DFT results

At the rev-vdW-DF2 level, the reaction Ni(CH3N(CH3)CH2C(CH3)O)(dmap)* → Ni(dmap)* + CH3N(CH3)CH2C(CH3)O* on Al-terminated NiAl(100) (dmap: 1-dimethylamino-2-propoxide) (remark: this method missed its lab check; close to its periodic image, so may depend on the cell's size; an earlier saddle may be higher) shows an activation barrier from the adsorbed reactant of 0.61 eV.

According to r2SCAN+rVV10//rev-vdW-DF2, the decomposition of surface-bound RhCl(CO) to surface-bound Rh(CO) and chlorine adatom on Rh(100) (remark: the same calculation in rev-vdW-DF2 missed its lab check) has an activation barrier from the adsorbed reactant of 0.09 eV.

At the optB88-vdW//rev-vdW-DF2 level, the reaction CH3CCHCCH3* → CH3CCHCCH2* + H* on Al/Cu-terminated θ-CuAl2(101) (remark: the same calculation in rev-vdW-DF2 missed its lab check; the surface itself rearranges) shows an activation barrier from the adsorbed reactant of 1.04 eV.

At the r2SCAN+rVV10//rev-vdW-DF2 level, the decomposition of surface-bound RuO₄ to surface-bound RuO₃ and O on Ru(0001) with 5.9 coadsorbed CH₃ per nm² (1.02 nm² cell) (remark: the same calculation in rev-vdW-DF2 missed its lab check on clean surfaces' barriers; an adsorbed state may be short-lived; it may split as it lands) shows an activation barrier from the adsorbed reactant of 0.11 eV.